DFT results

Mg₈PtSn₂ (space group #71)
functional: r²SCAN
interband ε2 (3 eV): 14
interband ε2 (5 eV): 3.4

Cr₂IrB₂ (space group #71)
functional: r²SCAN
interband ε2 (3 eV): 19
interband ε2 (5 eV): 9.5

InSn₄Te₅ (space group #166)
functional: r2SCAN+rVV10
interband ε2 (3 eV): 17
interband ε2 (5 eV): 2.6

hollandite-type KIr₄O₈ (space group #87)
functional: r²SCAN
interband ε2 (3 eV): 1.3
interband ε2 (5 eV): 5.3

Ag₃SiTe₄ (space group #121)
functional: r2SCAN+rVV10
interband ε2 (3 eV): 5.7
interband ε2 (5 eV): 9.1

Ca8AgGa2 (space group C2/m)
functional: r²SCAN
interband ε2 (0.5 eV): 53
interband ε2 (0.75 eV): 47
interband ε2 (1 eV): 33
interband ε2 (1.25 eV): 23
interband ε2 (1.5 eV): 20
interband ε2 (2 eV): 11

Zr₄AgN₂ (space group #63)
functional: r²SCAN
interband ε2 (0.5 eV): 42
interband ε2 (0.75 eV): 41
interband ε2 (1 eV): 39
interband ε2 (1.25 eV): 28
interband ε2 (1.5 eV): 22
interband ε2 (2 eV): 18

Ti₂Cu₄Zn₃ (space group #164)
functional: r²SCAN
interband ε2 (0.5 eV): 54
interband ε2 (0.75 eV): 39
interband ε2 (1 eV): 40
interband ε2 (1.25 eV): 30
interband ε2 (1.5 eV): 21
interband ε2 (2 eV): 14

Mg5Au2Sn2 (space group Cmce)
functional: r²SCAN
interband ε2 (0.5 eV): 134
interband ε2 (0.75 eV): 78
interband ε2 (1 eV): 61
interband ε2 (1.25 eV): 54
interband ε2 (1.5 eV): 39
interband ε2 (2 eV): 24

Ca₂ScO₃ (space group #71)
functional: r²SCAN
interband ε2 (3 eV): 0.48
interband ε2 (5 eV): 0.10

Mg₇Ag₂Zn₂ (space group #44)
functional: r²SCAN
interband ε2 (3 eV): 4.2
interband ε2 (5 eV): 1.1

LaIn₃ (space group #194)
functional: r²SCAN
interband ε2 (0.5 eV): 84
interband ε2 (0.75 eV): 74
interband ε2 (1 eV): 65
interband ε2 (1.25 eV): 56
interband ε2 (1.5 eV): 39
interband ε2 (2 eV): 21

Pd12GaBi3 (space group P4/mmm)
functional: r²SCAN
interband ε2 (0.5 eV): 32
interband ε2 (0.75 eV): 28
interband ε2 (1 eV): 38
interband ε2 (1.25 eV): 40
interband ε2 (1.5 eV): 40
interband ε2 (2 eV): 38

La₆RhPd₅ (space group #71)
functional: r²SCAN
interband ε2 (0.5 eV): 18
interband ε2 (0.75 eV): 6.6
interband ε2 (1 eV): 4.8
interband ε2 (1.25 eV): 9.2
interband ε2 (1.5 eV): 16
interband ε2 (2 eV): 20

Ta₂RuRh (space group #139)
functional: r²SCAN
interband ε2 (3 eV): 24
interband ε2 (5 eV): 13

NpRh₃H (space group #221)
functional: r²SCAN
interband ε2 (3 eV): 22
interband ε2 (5 eV): 14

AgTi₃Se₆ (space group #148)
functional: r²SCAN
interband ε2 (3 eV): 8.1
interband ε2 (5 eV): 7.0

Mg₆In₅Ge (space group #10)
functional: r²SCAN
interband ε2 (3 eV): 10
interband ε2 (5 eV): 1.6

SrCa₂Pd₂ (space group #15)
functional: r²SCAN
interband ε2 (0.5 eV): 65
interband ε2 (0.75 eV): 38
interband ε2 (1 eV): 29
interband ε2 (1.25 eV): 20
interband ε2 (1.5 eV): 15
interband ε2 (2 eV): 7.8

EuHg₂In (space group #225)
functional: r²SCAN
interband ε2 (0.5 eV): 75
interband ε2 (0.75 eV): 85
interband ε2 (1 eV): 51
interband ε2 (1.25 eV): 40
interband ε2 (1.5 eV): 23
interband ε2 (2 eV): 10

HfTaCAs (space group #187)
functional: r²SCAN
interband ε2 (0.5 eV): 54
interband ε2 (0.75 eV): 42
interband ε2 (1 eV): 41
interband ε2 (1.25 eV): 36
interband ε2 (1.5 eV): 30
interband ε2 (2 eV): 20

Y₂AgGe₃ (space group #69)
functional: r²SCAN
interband ε2 (3 eV): 14
interband ε2 (5 eV): 8.0

SrMo₄O₁₂ (space group #229)
functional: r2SCAN+U
interband ε2 (0.5 eV): 3.9
interband ε2 (0.75 eV): 0.99
interband ε2 (1 eV): 0.36
interband ε2 (1.25 eV): 0.16
interband ε2 (1.5 eV): 0.08
interband ε2 (2 eV): 0.04

ordered Mg₀.₂Zn₀.₈Rh (space group #123)
functional: r²SCAN
interband ε2 (3 eV): 11
interband ε2 (5 eV): 4.5